Computed values

* AsGa3P2 (11-20) surface (space group P3m1, No. 156), 3.9 Å film: PBE calculated band gap 1.77 eV